DFT results

Task: estimate the DFT (r2SCAN) result for the point defect Hᵢ× in CsAcSSe in R3m (28-site supercell, all Δμ = 0 relative to the elemental phases).
Answer: E_f 1.83 eV

Task: estimate the HSEsol result for the point defect Cuᵢ× in NbWSi₃C₅ in P3m1 (40-atom supercell) (remark: doubtful: the cells may differ in a second way, such as a distortion that only some of them made, so their differences needn't come from the stated change).
Answer: density of electronic states g(E) within roughly 0.4 eV on either side of the Fermi level 0.145 states/eV per atom

Q: What does DFT (r2SCAN) give for Au(311) surface in Im3̄m (t_film = 3.4 Å)?
A: The average nearest-neighbor distance is 2.659 Å, the geometric slab thickness excluding atomic radii is 3.045 Å and the shortest interatomic contact is 2.616 Å.

Q: What does DFT (PBEsol) give for Zn substituting for Ga in Sc4Au2CuGa in R-3m (1 in 4)?
A: The density of electronic states g(E) within roughly 0.4 eV on either side of the Fermi level is 0.812 states/eV per atom.